Computed values

SnO2 (space group Fm-3m), on the lattice of PbO2 by rev-vdW-DF2 -> density of states within about 0.2 eV of the Fermi energy 0.366 states/eV per atom, ⟨vF⟩ 1.631 10⁵ m/s
ordered Ta0.25Nb0.75As0.5P0.5 (space group C2), +4.5% equibiaxial strain in (001) by WC -> density of states within about 0.2 eV of the Fermi energy 0.205 states/eV per atom
Hf5C4O (space group R-3m) by hybrid DFT (HSE06) -> density of states within about 0.2 eV of the Fermi energy 0.234 states/eV per atom
CuLaGe (space group P-6m2) by rVV10 -> density of states within about 0.2 eV of the Fermi energy 0.661 states/eV per atom, ⟨vF⟩ 2.522 10⁵ m/s
FeY2C (space group Immm), -0.5% equibiaxial strain in (001) by SOGGA -> density of states within about 0.2 eV of the Fermi energy 0.792 states/eV per atom, ⟨vF⟩ 2.988 10⁵ m/s, spin polarization near the Fermi level 6.09 %, maximum local spin moment 0.845 μB, strain-induced change in total energy 0.703 meV per atom, direction-averaged in-plane stress σip (positive for tension) -1.120 GPa
Mo8Ni (space group I4/mmm) by DFT (r2SCAN) -> density of states within about 0.2 eV of the Fermi energy 0.979 states/eV per atom
Hf3NbCN3 (space group Amm2), -1% biaxial strain in the (001) plane by vdW-DF-cx -> density of states within about 0.2 eV of the Fermi energy 0.290 states/eV per atom
Co3RuMoTi (space group R3m) by DFT (PBEsol) -> density of states within about 0.2 eV of the Fermi energy 1.574 states/eV per atom
Li3RhLa4 (space group Pmm2) by DFT (r2SCAN) -> density of states within about 0.2 eV of the Fermi energy 1.018 states/eV per atom, Voigt–Reuss–Hill shear modulus 7.13 GPa, modulus of elasticity (Hill average) 19.43 GPa, Poisson's ratio from the Hill-averaged bulk and shear moduli 0.363, polycrystalline longitudinal sound velocity 2.609 km s⁻¹, polycrystalline transverse sound velocity 1.211 km s⁻¹
titanium (Ti) (space group Cccm) by DFT (PBEsol) -> density of states within about 0.2 eV of the Fermi energy 1.952 states/eV per atom
FeCo2PtN (space group P4/mmm) by r²SCAN-L -> density of states within about 0.2 eV of the Fermi energy 0.624 states/eV per atom, spin polarization near the Fermi level -61.26 %, maximum local spin moment 2.730 μB
InZnPt2Mg2 (space group P-4m2), P = 4 GPa by DFT (r2SCAN) -> density of states within about 0.2 eV of the Fermi energy 0.389 states/eV per atom
B20 manganese silicide by DFT (LDA) -> density of states within about 0.2 eV of the Fermi energy 0.900 states/eV per atom, spin polarization near the Fermi level -12.83 %, maximum local spin moment 0.732 μB [lab value: ordered moment 0.4 μB (cubic B20, for Mn, helimagnetic ordered state)]
NbW (space group Cmmm) by AM05 -> density of states within about 0.2 eV of the Fermi energy 0.669 states/eV per atom, ⟨vF⟩ 7.083 10⁵ m/s
Fe4EuCaSi4 (space group Cmmm), -1% equibiaxial strain in (010) by SCAN+rVV10 (remark: doubtful: the average over energy may be far from the value at the Fermi level itself, and can even change the other way) -> density of states within about 0.2 eV of the Fermi energy 0.942 states/eV per atom
Al5Ir4 (space group P-1), lattice parameters set to Ag4Al5 values by DFT (LDA) -> density of states within about 0.2 eV of the Fermi energy 0.719 states/eV per atom
MoTa7 (space group R-3m), uniaxial strain ∥ [1-100]: +1.2% by DFT (LDA) -> density of states within about 0.2 eV of the Fermi energy 1.150 states/eV per atom
Ga2Al4IrCe (space group P4/mmm) by PBEsol+SOC -> density of states within about 0.2 eV of the Fermi energy 1.242 states/eV per atom
FeCo2Ni (space group P4/mmm) by r²SCAN-L -> density of states within about 0.2 eV of the Fermi energy 0.805 states/eV per atom, ⟨vF⟩ 3.702 10⁵ m/s, spin polarization near the Fermi level -63.02 %, maximum local spin moment 2.700 μB
ordered MnSn0.5Ge0.5 (space group I4mm), +1% equibiaxial strain in (001) by HISS (remark: doubtful: the cells may be in different spin or electronic states, so their differences needn't come from the stated change) -> density of states within about 0.2 eV of the Fermi energy 0.130 states/eV per atom, strain-induced change in total energy -25.57 meV per atom, direction-averaged in-plane stress σip (positive for tension) -0.471 GPa
In3Cu2Co (space group P-3m1) by rVV10 -> density of states within about 0.2 eV of the Fermi energy 0.422 states/eV per atom
Fe7Co (space group Fm-3m) by hybrid DFT (HSE06) -> density of states within about 0.2 eV of the Fermi energy 0.624 states/eV per atom, spin polarization near the Fermi level -64.54 %, maximum local spin moment 3.132 μB
PtTiGe (space group P4/nmm), +2.25% equibiaxial strain in (001) by rMS-RPBEl -> density of states within about 0.2 eV of the Fermi energy 0.357 states/eV per atom, strain-induced change in total energy 8.324 meV per atom, direction-averaged in-plane stress σip (positive for tension) 4.575 GPa
WCo2Ge3 (space group P-4m2), lattice parameters set to Co2WSi3 values by SCAN -> density of states within about 0.2 eV of the Fermi energy 0.106 states/eV per atom